- Ba3Ti2O7 (I4/mmm), (001) surface: DFT (r2SCAN) ionisation energy 3.35 eV
- GaMgAgSe3 (Cm): r2SCAN+rVV10 with the gap of HSE06, with independent particles n_max at 1550 nm 2.51
- K2GaCO7P (P21/m): DFT (r2SCAN) shear elastic modulus 14 GPa, elastic modulus (E) 38 GPa
- PdCa3 (Pnma): r2SCAN, from the Fermi surface ⟨ωp⟩ 2.66 eV
- ZnHg2S3 (Cmc21): DFT (r2SCAN) formation energy -0.46 eV/atom
- Cu2Pd3Li4 (P-1), pair: Cu Pd: PET-MAD, in a cluster expansion on structures that the potential relaxed and DFT didn't order–disorder transition temperature from an MLIP-based cluster expansion 640 K, onset temperature of the fully disordered phase (ML-potential cluster expansion) 1960 K, antisite fraction at 1000 K from an MLIP-based cluster expansion 52 %, cluster-expansion ordering energy based on a machine-learned interatomic potential 35 meV atom⁻¹
- Mo4Sc3 (I4/mmm): DFT (r2SCAN) calculated electronic band gap 0.00 eV
- defect chalcopyrite zinc gallium telluride: hybrid DFT (HSE06) HSE06 electron DOS mass 0.43 m₀, electron Fermi-surface complexity factor calculated with the HSE06 hybrid functional 1, minimum eigenvalue of the electron effective mass tensor at the HSE06 level 0.36 m₀, largest principal electron effective mass (HSE06) 0.45 m₀, HSE06 minimum direct CB1–CB2 splitting near the CBM 0.09 eV, assured electron complexity factor (HSE06) 0.9
- SrGa3Ge (I4mm): DFT (LDA) bulk modulus B 62 GPa
- Pt3Mo (Pmmn): DFT (r2SCAN) root-mean-square Fermi speed ⟨v_F²⟩^(1/2) 3.56 10⁵ m/s, ħω_p,a 3.12 eV, b-axis plasma energy ħω_p 5.62 eV, plasma frequency along the c axis 2.04 eV
- BeHo6S5 (C2/m): linear response in r2SCAN electron-phonon coupling strength 0.29
- In8Co (P-62m): DFT (r2SCAN) shear elastic modulus 17 GPa, elastic modulus (E) 46 GPa
- NiV2O4(SO3)2 (P-1): r2SCAN+DMFT at 600 K with no U on the anions DMFT absorption onset (α = 5 μm⁻¹) in the insulating state 2.0 eV, α(633 nm) from DMFT 0.0 per μm, DMFT reflectance at 633 nm 21 %, calculated paramagnetic bandgap Eg in the dynamical mean-field theory optics calculation 2.0 eV
- SnIn3I5(100) (P212121): r2SCAN+rVV10 surface energy per unit area 0.23 J m-2
- BiLaBa (I4/mmm): DFT (r2SCAN) ⟨ε2^inter⟩ (λ = 800–2500 nm) 11.3, average 700–1350 nm optical absorption per particle volume for a small spherical nanoparticle in water 9.11 μm² per μm³, average 400–700 nm optical absorption per particle volume for a small spherical nanoparticle in water 14.5 μm² per μm³
- Al4Rh3Fe (P4/mmm): DFT (r2SCAN) calculated electronic band gap 0.00 eV
- In7Cs2Sb (P-4m2): Eliashberg theory (on r2SCAN's linear response, with PBEsol's spin-orbit correction) intrinsic coherence length ξ0 (r²SCAN, SOC-corrected where applicable) 279 nm, electron–phonon coupling constant times mean square phonon energy (r2SCAN, including any spin–orbit correction) 51 meV², Allen–Dynes logarithmic average frequency 6.7 meV
- double perovskite PtMgLa2O6: hybrid DFT (HSE06) formation energy -2.59 eV/atom
- Mn3WO6 (R-3): r2SCAN+U, with HSE06's ε∞ highest phonon frequency at Γ with the non-analytical term correction 806 1/cm, largest principal refractive index 2.19
- Co4Fe2MnGe (I4/mmm): phonons alone in PBEsol, with the spins held in order, at 300 K phonon-limited electrical resistivity at 300 K 9.41 micro-ohm cm, electron mean free path due to electron-phonon scattering at 300 K 22.5 nm
- W2PbO8 (P2/c): hybrid DFT (HSE06) formation energy -1.68 eV/atom
- Sr4SiAs4 (P-43n): hybrid DFT (HSE06) calculated electronic band gap 1.73 eV
- Zn2La2O5 (Pnma): hybrid DFT (HSE06) low-frequency dielectric constant 23.4
- ZnIr (P-6m2): DFT (r2SCAN) average volume per atom 13.8 A^3/atom